First-principles data

We ran optB88-vdW//rev-vdW-DF2 on adsorbed CH3C(CH)OH on Rh(111) (remark: the same calculation in rev-vdW-DF2 missed its lab check) and found that its formation energy taking CH4(g), H2O(g) and H2(g) as reference states is 2.38 eV. When an O atom (neighbours Zn at 2.00 Å (which has 4 O), In at 2.17 Å (6 O), In at 2.17 Å (5 O), In at 2.20 Å (5 O); 2.75 Å from the defect) at an O vacancy (charge +2; the missing O was bonded to 3 In and 1 Zn; nearest metals In at 2.3 Å, In at 2.3 Å, Zn at 2.6 Å, In at 2.6 Å and In at 3.7 Å) in amorphous In-Ga-Zn-O (In:Ga:Zn = 5:1:3) (1 eV line broadening, absolute energy scale set by the measured peak of ZnO) is calculated with r²SCAN with a full core hole (remark: such values missed their lab check; a learned potential made the glass), the photon energy at which the O K-edge absorption cross section first reaches 0.25 Mb is 531.16 eV, the O K-edge absorption centroid position in the 528–548 eV window is 538.52 eV, the X-ray absorption peak energy E_p (O K edge, 1st of 4 peaks) is 532.7 eV, the O K-edge absorption peak energy (2nd of 4 peaks) is 534.8 eV, the O K-edge absorption peak energy (3rd of 4 peaks) is 537.2 eV and the oxygen K-edge absorption peak energy (4th of 4 peaks) is 541.0 eV. We ran r²SCAN+rVV10//rev-vdW-DF2 on MoO2Br2 adsorbed on Si-terminated tetragonal MoSi2(112) (remark: the same calculation in rev-vdW-DF2 missed its lab check; some starts fell apart, so it may be short-lived) and found that its surface binding energy of the adsorbate, E_b (negative if bound) is -3.33 eV and its formation energy w.r.t. Mo(s) + HBr(g) + H2O(g) + H2(g) is -3.80 eV. We ran rev-vdW-DF2//r²SCAN+rVV10 on the etch reaction LaF3(s) + CH3SH(g) → LaF2(SCH3)(g) + HF(g) of bulk LaF3 crystal (P-3c1) (remark: only r2SCAN+rVV10 has a lab check's verdict) and found that its ΔE_rxn per atom removed (overall reaction) is 4.92 eV. We ran ωB97M-V//r²SCAN+rVV10 with a CCSD(T) cluster correction on the etch step (*N)2(*NH)Si(NH2) + COF2(g) → (*N)2(*NH)SiF + NH2(COF)(g) (COF2 replacing NH2) on β-Si3N4(0001) passivated by 6.0 NH2 and 6.0 NH per nm² (periodic surface cell, 1.50 nm² in area) (remark: r2SCAN+rVV10 missed its lab check on barriers; a barrierless path may exist) and found that its activation energy E_a, referenced to the adsorbed state is 0.73 eV, its saddle-point energy relative to the separated reactants is 0.27 eV, its transition-state energy relative to the adsorbed products is 2.58 eV and its overall activation barrier including product desorption (maximum energy increase from any state to a subsequent one) is 0.73 eV. When a pair of neutral Fe and Rb atoms in vacuum (ΔE = E_pair − ΣE_atom, lowest electronic state identified) is calculated with scalar-relativistic Hartree-Fock (remark: not checked against measurements), the interatomic potential energy U(r) at r = 0.6 Å is 891.1 eV, the interatomic potential energy U(r) at r = 0.7 Å is 526.0 eV, the interatomic potential energy U(r) at r = 0.8 Å is 311.0 eV, the interatomic potential energy U(r) at r = 0.9 Å is 187.5 eV, the interatomic potential energy U(r) at r = 1 Å is 119.5 eV and the interatomic potential energy U(r) at r = 1.1 Å is 77.90 eV. When an O atom (bonded to 2 In and 1 Zn at 1.92 to 2.14 Å) in amorphous In-Ga-Zn-O (In:Ga:Zn = 5:1:6) (defect-free, melt-quenched sample 4) is calculated with r²SCAN with semicore states (remark: such values missed their lab check; a learned potential made the glass), the ¹⁷O NMR quadrupolar coupling parameter C_Q is 4.62 MHz. When dissociation of adsorbed SiHOC(CH3)(CHC(CH3)(O)) into acac* and SiH* on Mo(111) (acac: acetylacetonate) is calculated with r²SCAN+rVV10//rev-vdW-DF2 (remark: not checked against measurements), the reaction energy relative to isolated adsorbed species, without coadsorbate interactions is -0.63 eV. We ran PBE0-D3(BJ) on gaseous La(SiH3)Cl2 and found that its d(La-Si), centre to ligand is 3.032 angstrom, its d(La-Cl), centre to ligand is 2.554 angstrom, its intrinsic atomic orbital charge on the central La is 1.11 e and its QTAIM atomic charge q(La) at the central atom is 1.95 e. We ran r²SCAN ΔSCF on r²SCAN+rVV10 geometries on a surface Si atom (bonded to 3 Si, and to F of the adsorbate; 2.0 Å below the adsorbate-free surface's top heavy atom) beside reacted BF3 (split into CH3BF2 (with CH3 from the slab, with no bond to the surface) and F (on Si)) on Si(111)–CH3 (one Si–CH3 bond on each surface Si) (θ = 0.87 nm⁻²) (remark: its lab check passed, but had no case like this; other products may be lower) and found that its E_B(Si 2p3/2) (adsorbate-free surface E_vac = 0, calibrated to one experimental line) is 104.28 eV, its Si 2p3/2 chemical shift referenced to the substrate's own Si 2p3/2 line is 1.23 eV, its initial-state term of ΔE_B(Si 2p3/2) relative to the substrate line is 0.88 eV and its screening component of the substrate-referenced silicon 2p3/2 binding-energy shift is 0.35 eV. When the reaction HfCl(NH3)(g) + e⁻ → Hf(NH3)⁺(g) + Cl(g) + 2e⁻ is calculated with r²SCAN-D4//ωB97X-D3(BJ) (remark: not checked against measurements), the 0 K thermochemical limit for the reaction is 10.87 eV. We ran DFT-HSE06 on a vanadium substitutional on silicon in zinc blende SiC (charge state +1) (remark: from a small supercell, whose images affect the defect strongly) and found that its V self-force constant (same in all directions) is 28.5 eV/Å².